Ti atom occupying an Ni site in amorphous Ni50Ta50, arithmetic mean over sites by DFT-r2SCAN (remark: this method missed its lab check; a learned potential made the glass; some hops end in hardly any well; only 1 site gave a value; sites were chosen for an easy hop of the host's atom) → activation energy of the vacancy hop relative to that of Ni itself (difference in barriers minus vacancy binding) 0.61 eV
Si atom occupying an Ni site in amorphous Ni55W45, arithmetic mean over sites by RPBE on r2SCAN geometries (remark: the same calculation in r2SCAN missed its lab check; a learned potential made the glass; only 2 sites gave a value; sites were chosen for an easy hop of the host's atom) → activation energy of the vacancy hop relative to that of Ni itself (difference in barriers minus vacancy binding) -0.01 eV
Be atom occupying an Ni site in amorphous Ni50Zr50, arithmetic mean over sites by RPBE on r2SCAN geometries (remark: the same calculation in r2SCAN missed its lab check; a learned potential made the glass; only 2 sites gave a value; sites were chosen for an easy hop of the host's atom) → activation energy of the vacancy hop relative to that of Ni itself (difference in barriers minus vacancy binding) 0.13 eV
P atom occupying an Ni site in amorphous Ni50Zr50, arithmetic mean over sites by PBEsol on r2SCAN geometries (remark: the same calculation in r2SCAN missed its lab check; a learned potential made the glass; only 2 sites gave a value; sites were chosen for an easy hop of the host's atom) → activation energy of the vacancy hop relative to that of Ni itself (difference in barriers minus vacancy binding) 0.52 eV